Simulation summary

VWN2Se2 (P4/mmm), +3% biaxial strain in the (001) plane; r²SCAN+rVV10 (remark: doubtful: the average over energy may be far from the value at the Fermi level itself, and can even change the other way); electronic density of states near the Fermi level (within about 0.2 eV) 0.408 states/eV per atom; degree of spin polarisation around E_F 7.62 %